{"formula": "a-InGaZnO (In:Ga:Zn = 1:2:1)", "case": "In atom (bonded to 5 O; 3.00 Å from the defect) at an O vacancy (charge +2; the missing O was bonded to 2 In and 1 Ga; nearest metals In at 2.4 Å, Ga at 2.6 Å, Ga at 2.8 Å, In at 3.0 Å and Ga at 3.2 Å)", "xc": "DFT (r2SCAN)", "remark": "such values missed their lab check, which had only other elements; a learned potential made the glass", "nuclear quadrupole interaction constant C_Q(¹¹⁵In) [MHz]": -298, "electric field gradient asymmetry parameter": 0.73}
{"formula": "amorphous InGaZnO4 generated with a cooling rate of 3 K/ps", "case": "Zn atom (bonded to 4 O; 2.53 Å from the defect) at interstitial H (charge -1; as a hydroxyl; nearest metals Ga at 2.4 Å, Ga at 2.5 Å, Zn at 2.5 Å, Ga at 2.8 Å and In at 2.8 Å)", "xc": "DFT (r2SCAN)", "remark": "such values missed their lab check; a learned potential made the glass; the structure isn't a minimum in HSE06; metals trap two of the electrons, and in HSE06 such forms are almost never as stable as charge +1; includes a lasting rearrangement of the glass; the sign means little, as η is near 1", "⁶⁷Zn quadrupolar coupling constant C_Q [MHz]": -23.5, "electric field gradient asymmetry parameter": 1}
{"formula": "OH-terminated α-cristobalite SiO2(101) bearing 4.9 single Si–OH groups per square nanometer", "case": "Cl atom (in Cl3HTa; bonded to Ta; Cl-Ta 2.35 Å; one of 2 alike) of the adsorbed product of the step O-TaCl4* + SiH4 → O-TaHCl3* + SiH3Cl (earlier: TaCl5 binds at O-H and loses Cl as HCl), surface coverage 0.61 nm⁻²", "xc": "HSE06 ΔSCF on r²SCAN+rVV10 geometries", "remark": "its lab check passed, but had no case like this; the product may have lower forms", "Cl 2p3/2 core-electron binding energy (CEBE) from the adsorbate-free substrate's vacuum level on a scale anchored to one measured line [eV]": 204.93}
{"formula": "gas-phase reaction MnCp(CO)2(NCMe) → MnCp(CO)(NCMe) + CO", "case": "NCMe: acetonitrile", "xc": "r²SCAN-D4//PBE0-D3(BJ)", "remark": "this method missed its lab check", "bond dissociation enthalpy at 298 K [kJ mol⁻¹]": 201.4}
{"formula": "a-InGaZnO (In:Ga:Zn = 2:1:3)", "case": "O atom (neighbours Ga at 1.90 Å (which has 5 O), In at 2.04 Å (5 O), In at 2.15 Å (6 O), Zn at 2.36 Å (4 O); 2.34 Å from the defect) at interstitial H (charge -1; as H on metal; nearest metals Zn at 1.6 Å, Zn at 1.7 Å, In at 2.9 Å, In at 3.1 Å and Zn at 3.3 Å)", "xc": "HSE06 on r²SCAN geometries", "remark": "such values missed their lab check; a learned potential made the glass; usually not the lowest form at this charge; the sign means little, as η is near 1", "electric quadrupole coupling constant C_Q of the O-17 nucleus [MHz]": -4.24, "electric field gradient asymmetry parameter": 0.98}
{"formula": "wurtzite AlN", "sg": "P63mc", "case": "Al_N center, charge 0, spin 1, about C3v symmetry, nucleus: Al with 3 N at 1.90 Å and 1 Al at 2.29 Å, 2.29 Å from the atom with the most spin", "xc": "hybrid DFT (HSE06)", "quadrupole coupling constant CQ(²⁷Al) [MHz]": -0.16, "site spin magnetisation (Voronoi-cell integration) [electrons]": -0.009, "s-orbital spin population in the atom's PAW sphere [electrons]": -0.004, "p contribution to the site's PAW-sphere spin magnetisation [electrons]": -0.009, "d-projected spin magnetization within the atom's PAW sphere [electrons]": 0.001}
{"formula": "wurtzite AlN co-doped with Ca (8.33% of cation sites) and Hf (8.33% of cation sites)", "case": "(0001) film, 0% biaxial strain, one Al40Ca4Hf4N48 SQS, single-domain", "xc": "r²SCAN+rVV10", "remark": "not checked against measurements", "e33 [C m⁻²]": 1.73, "e31 [C m⁻²]": -0.65, "e15 [C m⁻²]": -0.35, "effective piezoelectric stress coefficient e31,f of a clamped film [C m⁻²]": -1.35}
{"formula": "hydroxylated wurtzite ZnO(0001), with 5.6 bridging OH per nm²", "case": "C atom (in C2F3O2; bonded to 2 O and C) of the adsorbed product of the step OH* + CF3COOH → O2CCF3* + H2O, coverage 0.92 per nm²", "xc": "r²SCAN+rVV10", "remark": "the slab has an unscreened polarization field; the product may have lower forms", "C-O bond length (min) [Å]": 1.24, "C-O bond length (max) [Å]": 1.25, "r(C-C) [Å]": 1.55, "height above the topmost non-hydrogen atom of the adsorbate-free surface [Å]": 1.1}
{"formula": "amorphous In-Ga-Zn oxide (In:Ga:Zn = 2:3:1)", "case": "O atom (neighbours Ga at 1.85 Å (which has 5 O), Zn at 2.01 Å (5 O), In at 2.20 Å (5 O), In at 2.26 Å (6 O); 2.84 Å from the defect) at an O vacancy (charge +1; the missing O was bonded to 2 In and 2 Ga; nearest metals Ga at 1.9 Å, In at 2.0 Å, In at 2.6 Å, Ga at 2.7 Å and Zn at 3.0 Å)", "xc": "DFT (r2SCAN)", "remark": "not checked against measurements; a learned potential made the glass; this form is never the stable one in HSE06", "contact hyperfine parameter for O-17 [MHz]": -43.0, "¹⁷O hyperfine principal value (smallest in magnitude) [MHz]": -32.1, "¹⁷O hyperfine principal value (intermediate in magnitude) [MHz]": -32.2, "¹⁷O HFC tensor principal value of greatest magnitude [MHz]": -64.8}
{"formula": "RuAl", "sg": "Pm-3m", "case": "substrate-free layer, 1.04 nm thick, parallel to the (100) plane, 7 atomic layers thick, Al-terminated top and bottom, top side covered with 5.6 ordered F adatoms per nm², current in the [010] direction at 300 K", "xc": "PBEsol on rescaled r²SCAN geometries", "remark": "not checked against measurements", "ballistic Landauer conductance per unit width at μ − EF = -0.2 eV [G₀/nm]": 14.3, "ballistic Landauer conductance per unit width at μ − EF = -0.1 eV [G₀/nm]": 13.2, "ballistic Landauer conductance per unit width at μ − EF = +0.1 eV [G₀/nm]": 9.91, "ballistic Landauer conductance per unit width at μ − EF = +0.2 eV [G₀/nm]": 8.75}
{"formula": "gas-phase insertion pathway from NbCl5 + SiCl2 to Nb(SiCl3)Cl4", "xc": "ωB97M-V//ωB97X-D3(BJ)", "remark": "this method missed its lab check on transition metals' reaction enthalpies", "molar reaction enthalpy ΔrH at T = 298 K [kJ mol⁻¹]": -135.0, "free enthalpy of reaction ΔrG at 100 °C and 1 bar [kJ mol⁻¹]": -70.4, "free enthalpy of reaction ΔrG at 200 °C and 1 bar [kJ mol⁻¹]": -52.4, "free enthalpy of reaction ΔrG at 300 °C and 1 bar [kJ mol⁻¹]": -34.5, "free enthalpy of reaction ΔrG at 400 °C and 1 bar [kJ mol⁻¹]": -16.6}
{"formula": "polar orthorhombic (Pca21) ZrO2 with Ce on 6.25% of the cation sites", "case": "(111) film at -2% biaxial strain, one quasi-random Zr30Ce2O64 cell, uniform polarization reversal with oxygen crossing the cation planes, through Pbcm", "xc": "DFT (r2SCAN)", "remark": "not checked against measurements", "activation barrier for ferroelectric switching [meV per formula unit]": 128.7, "relative energy of the reversed state (initial state = 0, dopants not redistributed) [meV per formula unit]": 5.3, "half the switched polarization along c [μC cm⁻²]": 67.6}
{"formula": "PtAl", "sg": "P213", "case": "substrate-free layer, 0.49 nm thick, parallel to the (100) plane, 4 atomic layers, both surfaces Al/Pt-terminated and cut 0.92 Å above the next Al/Pt plane, T = 300 K, transport along the higher-conductivity in-plane <100> direction", "xc": "PBEsol on rescaled r²SCAN geometries", "remark": "not checked against measurements", "ballistic Landauer conductance per unit width at μ − EF = -0.2 eV [G₀/nm]": 5.62, "ballistic Landauer conductance per unit width at μ − EF = -0.1 eV [G₀/nm]": 5.25, "ballistic Landauer conductance per unit width at μ − EF = +0.1 eV [G₀/nm]": 4.49, "ballistic Landauer conductance per unit width at μ − EF = +0.2 eV [G₀/nm]": 4.49}
{"formula": "Cu7Cd4As", "sg": "Pnnm", "case": "r2SCAN-optimized geometry with lattice parameters c < a < b", "xc": "LAK", "specific Sharvin conductance, (111) plane [×10¹⁵ S/m²]": 0.420}
{"formula": "a-InGaZnO (In:Ga:Zn = 4:1:1)", "case": "Zn atom (bonded to 4 O; 3.73 Å from the defect) at an O vacancy (charge 0; the missing O was bonded to 1 In, 1 Ga and 2 Zn; nearest metals Ga at 1.6 Å, In at 1.7 Å, Zn at 2.4 Å, Zn at 2.5 Å and Zn at 3.5 Å)", "xc": "HSE06 on r²SCAN geometries", "remark": "such values missed their lab check; a learned potential made the glass; the sign means little, as η is near 1", "⁶⁷Zn quadrupolar coupling constant C_Q [MHz]": -21.9}
{"formula": "CH2CH2CH2CHCH ring adsorbed on Ni/Si-terminated NiSi(111)", "xc": "detailed balance with unit sticking on RPBE//rev-vdW-DF2", "remark": "the same calculation in rev-vdW-DF2 missed its lab check on binding energies", "log10 of the rate constant for desorption in s⁻¹ at 200 °C": 11.1, "log10 of the rate constant for desorption in s⁻¹ at 300 °C": 12.3, "log10 of the rate constant for desorption in s⁻¹ at 400 °C": 13.1}
{"formula": "β-Ga2O3:Mo (C2/m, [Mo] = 9.5×10²⁰ cm⁻³, on 2.5% of Ga sites)", "case": "neutral impurity under periodic boundary conditions, site surrounded by 6 O, cell held at the undoped r2SCAN lattice, without spin-orbit coupling", "xc": "TASK on r²SCAN geometries", "remark": "not checked against measurements", "magnetic moment per dopant atom [μB]": 3, "site-projected magnetic moment of Mo [μB]": 2.64, "magnetic moment on the nearest neighbors of Mo [μB]": -0.02}
{"formula": "amorphous Ga-Zn-O with Ga:Zn = 5:1", "case": "H atom (no metal; nearest O at 2.62 and 2.70 Å; H at 0.746 Å) at an O vacancy holding two H (charge +1; as H2; the missing O was bonded to 3 Ga; nearest metals Ga at 1.7 Å, Ga at 2.6 Å, Ga at 2.8 Å, Ga at 2.9 Å and Ga at 3.4 Å)", "xc": "HSE06 on r²SCAN geometries", "remark": "a learned potential made the glass; this form is never the stable one in HSE06", "s-orbital spin population in the atom's PAW sphere [electrons]": 0.003}
{"formula": "5-layer stack of MoS2 in AbA CaC AbA BcB CbC stacking", "case": "registry given bottom first, anions in caps", "xc": "rev-vdW-DF2 with spin-orbit coupling", "remark": "not checked against measurements", "conduction band edge at a fraction 0.56 of the path from Γ to K with respect to the vacuum level above the slab [eV]": -4.672, "contribution of layer 1 from the bottom to the conduction band minimum [%]": 14, "contribution of layer 2 from the bottom to the conduction band minimum [%]": 43, "contribution of layer 3 from the bottom to the conduction band minimum [%]": 30, "contribution of layer 4 from the bottom to the conduction band minimum [%]": 11, "contribution of layer 5 from the bottom to the conduction band minimum [%]": 3}
{"formula": "Cl-covered Si(110)", "case": "reaction PH3(g) + Cl* → PH2* + HCl(g) (exchange with a surface group; the two bonds swap partners) at a surface Si atom, 1.25 nm² cell", "xc": "transition-state theory on RPBE//r²SCAN+rVV10", "remark": "not checked against measurements; includes the strain of a crowded layer", "log10 of the reaction rate per free site in s⁻¹ from the gas at 1 Torr and 400 °C": -29.6, "log10 of the reaction rate per free site in s⁻¹ from the gas at 1 Torr and 600 °C": -22.4, "log10 of the reaction rate per free site in s⁻¹ from the gas at 1 Torr and 800 °C": -17.9, "log10 of the reaction rate per free site in s⁻¹ from the gas at 1 Torr and 1000 °C": -14.7}
{"formula": "gaseous TiMeCl2⁻", "case": "triplet, anion of: dichloro(methyl)titanium", "xc": "ωB97X-D3(BJ)", "r(Ti-C) [Å]": 2.179, "minimum center–ligand bond length r(Ti–Cl) [Å]": 2.354, "maximum Ti–Cl distance (central atom to ligand) [Å]": 2.377, "smallest angle between Ti–C and Ti–Cl bonds at the same Ti atom [°]": 108, "maximum C-Ti-Cl angle [°]": 123, "∠Cl–Ti–Cl [°]": 130}
{"formula": "clean Ru(0001)", "case": "C atom (in C8H10O2Ru; bonded to 2 H, C and Ru; one of 2 alike) of the adsorbed product of the step Ru(dmbd)(CO)3 → Ru(dmbd)(CO)2* + CO* (dmbd = 2,3-dimethylbutadiene), surface coverage 0.99 nm⁻²", "xc": "r²SCAN ΔSCF on r²SCAN+rVV10 geometries", "remark": "not checked against measurements; the product may have lower forms", "initial-state part of the C 1s shift (relative to C bonded to 2 H, C and Ru in gaseous Ru(dmbd)(CO)3, after adding the adsorbate-free surface's work function) [eV]": 0.80}
{"formula": "a-InGaZnO (In:Ga:Zn = 2:1:2)", "case": "O atom (bonded to 2 In, 1 Ga and 1 Zn; 3.82 Å from the defect) at an O vacancy holding one H (charge -1; as H on metal; the missing O was bonded to 3 In; nearest metals In at 2.1 Å, In at 2.1 Å, In at 2.2 Å, Ga at 3.3 Å and In at 3.3 Å)", "xc": "HSE06 on r²SCAN geometries", "remark": "such values missed their lab check; a learned potential made the glass; metals trap two of the electrons, and in HSE06 such forms are almost never as stable as charge +1", "electric quadrupole coupling constant C_Q of the O-17 nucleus [MHz]": -2.66}
{"formula": "interstitial H near the interface of pseudomorphic Al0.25Ga0.75N on GaN(0001)", "case": "5.0 Å into the Al0.25Ga0.75N from interface 1, the Ga face, (0001), of GaN against Al0.25Ga0.75N, bonded to 1 Ga + 1 N at charge +1, bonded to 1 Al + 2 Ga at charge -1", "xc": "hybrid DFT (HSE06)", "remark": "one site in one model; this method missed its lab check", "ε(+1/-1) − E_VBM, GaN [eV]": 2.83, "depth of the (+1/-1) level below the GaN conduction band minimum [eV]": 0.39, "ε(+1/-1) − E_VBM, Al0.25Ga0.75N [eV]": 2.99, "depth of the (+1/-1) level below the Al0.25Ga0.75N conduction band minimum [eV]": 0.72}
{"formula": "Al(CH3) + H → Al + CH4 (all species adsorbed on Ni(111))", "xc": "rev-vdW-DF2", "remark": "this method missed its lab check", "barrier height from the separately adsorbed reactants [eV]": 1.90}
{"formula": "TiN", "sg": "Fm-3m", "case": "Na_i center", "xc": "DFT (r2SCAN)", "Bader charge on Na [e]": 0.73, "Na magnetic moment [μB]": 0.0, "trace of the relaxation volume tensor [Å³]": 17.6, "shortest sodium-nitrogen distance [Å]": 1.99, "shortest sodium-titanium distance [Å]": 2.19}
{"formula": "MgO", "sg": "Fm-3m", "case": "recoiling Mg atom, bonded to 6 O, 184-atom cell at 0 K, kicked along [-0.1 0.11 -1], 8° from pointing at a bonded neighbour, on a line that passes 0.3 Å from the O atom 2.1 Å ahead, one trajectory after a recoil of 97.2 eV", "xc": "r²SCAN molecular dynamics", "number of surviving Mg vacancies": 0.00, "number of surviving O vacancies": 1, "total number of atoms left in interstitial, off-lattice or antisite positions": 2, "N_repl (same-species replacements)": 3, "final displacement of the primary knock-on atom [Å]": 4.2}
{"formula": "Cp2MoH2/purge/H2O/purge sequence for thermal ALD of Mo on Mo(321)", "case": "doses: 10 Pa for 2 s then 100 Pa for 10 s, with 5 s purges", "xc": "a mean-field microkinetic model on optB88-vdW//rev-vdW-DF2 (worse than guessing on published processes)", "remark": "this model missed its lab check; every site acts as a step edge in the model; the precursor already loosens a ligand as it lands; the model has no sink for the precursor's carbon, so any that stays limits growth; saturation is unsure, as dense layers rebuild the surface", "lower limit of the ALD temperature window (scanned from 50 to 400 °C) [°C]": 325}
{"formula": "gas-phase reaction P(OMe)3 → P(OMe)2 + OMe", "xc": "a collision-limit estimate on ωB97M(2)//PBE0-D3(BJ)", "remark": "not checked against measurements", "common logarithm of an upper bound on the high-pressure-limit rate constant in s⁻¹ at 200 °C": -23.8, "common logarithm of an upper bound on the high-pressure-limit rate constant in s⁻¹ at 300 °C": -16.3, "common logarithm of an upper bound on the high-pressure-limit rate constant in s⁻¹ at 400 °C": -11.0}
{"formula": "*SiClN(CH3)2 → *SiN(CH3)2 + *Cl on t-MoSi2(112) (tetragonal phase, Si-terminated)", "xc": "harmonic transition-state theory on RPBE//rev-vdW-DF2", "log10(kf/s⁻¹) at 200 °C": 8.4, "log10(kf/s⁻¹) at 300 °C": 9.2, "log10(kf/s⁻¹) at 400 °C": 9.7, "log10 of the reverse reaction rate per site in s⁻¹ at unit coverages and 300 °C": 6.8}
{"formula": "single N-for-O substitution in an amorphous oxide with cation composition In:Ga:Zn = 3:2:1", "xc": "HISS", "remark": "a learned potential made the glass; not checked against measurements, and a related check on crystals missed", "standard deviation of the (+1/-1) charge transition level over sites [eV]": 0.27, "standard deviation across defect sites of the +1/-1 thermodynamic transition level measured from the valence band edge [eV]": 0.28}
{"formula": "amorphous Al2O3 with 7.2 OH per nm²", "case": "reaction [C4H12NSi]* + Ru(tmm)(CO)3 → [C4H12NSi]Ru(tmm)(CO)2* + CO (Ru(tmm)(CO)3 = tricarbonyl(trimethylenemethane)ruthenium) at a full inhibitor layer of bis(dimethylamino)dimethylsilane (bound by SiMe2(NMe2)2 + H* → SiC4H12N* + C2H7N; 1.8 per nm²), less one molecule per cell,, 1.11 nm² cell, gas at 10 Pa", "xc": "transition-state theory on optB88-vdW//r²SCAN+rVV10", "remark": "not checked against measurements; an unconfirmed saddle; one patch of a glass that a learned potential made; the slab has a lower form; with estimated vibrations", "log10[k(250 °C)/s⁻¹] for the adsorbed precursor state reacting": -5.8}